Calculated properties

At the DFT-LDA level, orthorhombic ZnSnO2 (space group Imma) (remark: doubtful: it includes the strain energy of another functional's geometry) shows a formation energy from the elements of -1.40 eV per atom. At the MACE-MPA-0 (machine-learned potential) level, monoclinic SnPb3TeSe3 (space group Cm) shows a mean atomic volume of 31.6 A^3/atom. At the PBE+D3(BJ) level, monoclinic BiVS4 (space group P2/m) (biaxially strained by +2% in the (100) plane) shows a density of states N(E) averaged over approximately EF ± 0.2 eV of 0.378 states/eV per atom, a DOS spin polarization near EF of 42.11 %, a strain energy per atom of 6.752 meV/atom and a mean in-plane normal stress in the tension-positive convention of 2.770 GPa. As measured, unstrained BP (adamantine, F-43m) has a band gap of 2.0 eV (300 K). According to PBEsol+D3(BJ), wurtzite BP (space group P63mc) (+2% biaxial strain in the (0001) plane, other dimensions held) has a calculated band gap of 1.01 eV. At the GGA-PBEsol level, orthorhombic InGaAlP3 (space group Imm2) shows a mean atomic volume of 21.9 A^3/atom. At the PET-OMAD-S (machine-learned potential) level, tetragonal Li4Na2HgPb (space group P4/mmm) shows a mean atomic volume of 20.4 A^3/atom. At the PBE+D3(BJ) level, Al2AsSb (space group P3m1) (+2% uniaxial strain along [0001], other dimensions held) shows a hole effective mass mh* harmonically averaged over directions of 0.214 m0, a strain energy per atom of 4.107 meV/atom and a longitudinal stress in uniaxial tension (+) or compression (−) of 2.511 GPa. When Si0.5Ge0.5 (alloy, amorphous) is measured, the optical gap is 1.43 eV (film, hydrogenated a-Si,Ge:H, about 50 at.% Ge, magnetron sputtered, Tauc plot). At the HSE06@PBE level, monoclinic ordered Si0.5Ge0.5 (space group Cm) (remark: doubtful: the step to a band edge, which was taken from another method's bands, may not hold here) shows a calculated band gap of 0.81 eV.